{"compound": "Y2NiRuZn", "space_group": "Imm2", "method": "r2SCAN", "free-carrier plasma frequency [eV]": 3.48, "Fermi-surface rms average of vF [×10⁵ m/s]": 3.68, "product of resistivity and mean free path [×10⁻¹⁶ Ω m²]": 16.2, "lowest plasma frequency ωp [eV]": 3.12, "maximum plasma frequency [eV]": 4.02, "ρ0λ along the best axis [×10⁻¹⁶ Ω m²]": 11.9}
{"compound": "orthorhombic W6B4C", "space_group": "Pbam", "method": "r2SCAN", "free-carrier plasma frequency [eV]": 3.29, "Fermi-surface rms average of vF [×10⁵ m/s]": 3.93, "product of resistivity and mean free path [×10⁻¹⁶ Ω m²]": 19.5, "lowest plasma frequency ωp [eV]": 2.33, "maximum plasma frequency [eV]": 4.45, "ρ0λ along the best axis [×10⁻¹⁶ Ω m²]": 11.4}
{"compound": "YSn2Ge", "space_group": "P4/mmm", "method": "r2SCAN", "free-carrier plasma frequency [eV]": 7.27, "Fermi-surface rms average of vF [×10⁵ m/s]": 10.2, "product of resistivity and mean free path [×10⁻¹⁶ Ω m²]": 10.2, "lowest plasma frequency ωp [eV]": 7.02, "maximum plasma frequency [eV]": 7.74, "ρ0λ along the best axis [×10⁻¹⁶ Ω m²]": 9.30}
{"compound": "tetragonal Zr2MnNi9", "space_group": "P4/mmm", "method": "r2SCAN", "free-carrier plasma frequency [eV]": 3.29, "Fermi-surface rms average of vF [×10⁵ m/s]": 3.60, "product of resistivity and mean free path [×10⁻¹⁶ Ω m²]": 19.8, "lowest plasma frequency ωp [eV]": 2.55, "maximum plasma frequency [eV]": 3.61, "ρ0λ along the best axis [×10⁻¹⁶ Ω m²]": 16.1}
{"compound": "cubic La4Pd12Ga", "space_group": "Im-3m", "method": "r2SCAN", "free-carrier plasma frequency [eV]": 3.21, "Fermi-surface rms average of vF [×10⁵ m/s]": 5.40, "product of resistivity and mean free path [×10⁻¹⁶ Ω m²]": 31.6}
{"compound": "tetragonal AgGa2Te4", "space_group": "P-42m", "method": "r²SCAN+rVV10", "free-carrier plasma frequency [eV]": 2.71, "Fermi-surface rms average of vF [×10⁵ m/s]": 4.44, "product of resistivity and mean free path [×10⁻¹⁶ Ω m²]": 31.0, "lowest plasma frequency ωp [eV]": 1.28, "maximum plasma frequency [eV]": 3.19, "ρ0λ along the best axis [×10⁻¹⁶ Ω m²]": 23.3}
{"compound": "hexagonal K2Mo3As3", "space_group": "P-6m2", "method": "r²SCAN+rVV10", "free-carrier plasma frequency [eV]": 1.64, "Fermi-surface rms average of vF [×10⁵ m/s]": 2.75, "product of resistivity and mean free path [×10⁻¹⁶ Ω m²]": 59.7, "lowest plasma frequency ωp [eV]": 0.71, "maximum plasma frequency [eV]": 2.65, "ρ0λ along the best axis [×10⁻¹⁶ Ω m²]": 25.8}
{"compound": "monoclinic Au5SnSb2", "space_group": "P2_1/m", "method": "r2SCAN", "free-carrier plasma frequency [eV]": 4.23, "Fermi-surface rms average of vF [×10⁵ m/s]": 6.72, "product of resistivity and mean free path [×10⁻¹⁶ Ω m²]": 19.7, "lowest plasma frequency ωp [eV]": 4.00, "maximum plasma frequency [eV]": 4.59, "ρ0λ along the best axis [×10⁻¹⁶ Ω m²]": 17.2}
{"compound": "monoclinic Ac2MgRhO6", "space_group": "P2_1/c", "method": "r2SCAN", "free-carrier plasma frequency [eV]": 0.50, "Fermi-surface rms average of vF [×10⁵ m/s]": 0.92, "product of resistivity and mean free path [×10⁻¹⁶ Ω m²]": 195, "lowest plasma frequency ωp [eV]": 0.47, "maximum plasma frequency [eV]": 0.54, "ρ0λ along the best axis [×10⁻¹⁶ Ω m²]": 171}
{"compound": "tetragonal TaW2Mo5", "space_group": "I4/mmm", "method": "r2SCAN", "free-carrier plasma frequency [eV]": 7.48, "Fermi-surface rms average of vF [×10⁵ m/s]": 8.83, "product of resistivity and mean free path [×10⁻¹⁶ Ω m²]": 8.11}
{"compound": "SrRh5Sb3", "space_group": "Cmcm", "method": "r2SCAN", "free-carrier plasma frequency [eV]": 2.19, "Fermi-surface rms average of vF [×10⁵ m/s]": 2.80, "product of resistivity and mean free path [×10⁻¹⁶ Ω m²]": 31.4, "lowest plasma frequency ωp [eV]": 1.64, "maximum plasma frequency [eV]": 2.51, "ρ0λ along the best axis [×10⁻¹⁶ Ω m²]": 25.7}
{"compound": "Ba2Pd3AuGa4", "space_group": "P-4m2", "method": "r2SCAN", "free-carrier plasma frequency [eV]": 4.18, "Fermi-surface rms average of vF [×10⁵ m/s]": 5.24, "product of resistivity and mean free path [×10⁻¹⁶ Ω m²]": 15.5, "lowest plasma frequency ωp [eV]": 2.91, "maximum plasma frequency [eV]": 4.69, "ρ0λ along the best axis [×10⁻¹⁶ Ω m²]": 12.1}